DFT results

Task: estimate the r2SCAN molecular dynamics result for the recoil ejection of NH3 from the surface of rearranged form of amorphous Si3N4 with NH2 and NH, then modified (added HF: 5.2 per nm²) (kick along the outward normal to the group NH3 as a whole, which has no covalent bonds to the surface and whose N lies 2.21 Å below the highest atom, 1.16 nm² cell at 0 K, one trajectory after a recoil of 0.5899 eV) (remark: may be off, as the trajectory didn't conserve energy well; a learned potential made the glass).
Answer: rise of the NH3 (at 20.8 fs) 0.53 Å, rise of the NH3 (at 41.8 fs) 1.02 Å, rise of the NH3 (at 65.8 fs) 1.53 Å, rise of the NH3 (at 91.3 fs) 2.01 Å, rise of the NH3 (at 119.8 fs) 2.51 Å and rise of the NH3 (at 149.8 fs) 3.01 Å